Formula & Symmetry & Case & Theory & Result \\
\hline
Ga$_2$NV$_3$ & P4$_1$32, no. 213 & (111) surface plane & r2SCAN meta-GGA & surface energy per unit area 1.97 J/m^2 \\
Ba$_3$Ga$_2$N$_4$ & Pnna, no. 52 & temperature: 300, mass of: Ba, mass: 87.6 & Boltzmann equation in r2SCAN, with Ba's mass set to 87.6 & κ$_l$,avg (300 K, BTE, r2SCAN, mass of one element modified) 2.23 W/(m K); largest principal value of the r2SCAN BTE lattice thermal conductivity tensor at room temperature with the mass of one element artificially altered 2.99 W/(m K); r2SCAN BTE phonon thermal conductivity κ$_{ph}$ in the direction of poorest heat conduction at room temperature, with one element assigned a different mass 1.71 W/(m K); r2SCAN-BTE phonon thermal conductivity anisotropy factor (highest/lowest direction) at room temperature after changing the atomic mass of one element 1.74; direction-averaged κ$_L$ at room temperature without isotope scattering (r2SCAN phonon BTE, modified atomic mass for one element) 2.26 W/(m K); mean relative phonon linewidth at room temperature (BTE, r2SCAN, one element's mass changed) 2.56 % \\
Hf3Se2 & I4/mmm & - & r2SCAN+rVV10 & formation energy from the elements -1.08 eV per atom \\
AlSiS & R-3m & - & strained cells' levels (r2SCAN, without spin-orbit coupling) & hole deformation potential 4.1 eV \\
Ca4ZnO5 & R-3m & temperature: 300 & Boltzmann equation in PET-MAD, on a structure that the potential relaxed and DFT didn't & isotropic average of the lattice thermal conductivity κ$_l$ at room temperature from MLP-based BTE calculations 2.73 W/(m K); highest principal lattice thermal conductivity at room temperature from the Peierls–Boltzmann equation with a machine-learned force field 3.29 W/(m K); phonon thermal conductivity κ$_{ph}$ in the direction where it is lowest, from the Boltzmann equation with an ML potential at room temperature 1.60 W/(m K); lattice thermal conductivity anisotropy ratio κ$_{max}$/κ$_{min}$ at room temperature (BTE, machine-learned potential) 2.06; isotropic average of κ$_l$ at room temperature in the absence of isotopic disorder (MLFF-based Boltzmann transport calculation) 2.75 W/(m K); MLIP-predicted mean relative line width of the phonon modes at room temperature from the Peierls-Boltzmann equation 7.80 % \\
Nb4Co4Si7 & I4/mmm & - & r2SCAN meta-GGA & compression modulus 227 GPa \\
KMgSb & P4/nmm, no. 129 & - & G0W0 with the Wannier-Mott model (from r2SCAN) & lowest G₀W₀-BSE excitation energy at Q = 0 2.32 eV \\
ORuZr$_6$ & P$\bar{1}$, no. 2 & - & r2SCAN meta-GGA & a* minus b* in the CIE L*a*b* colour space -2.0 \\